First-principles data

Q: What does DFT (LDA) give for a (1 0 0) slab of MgBa₂B₂S₆ (C2/m) (9.9 Å thin film)?
A: The ionization potential is 4.42 eV.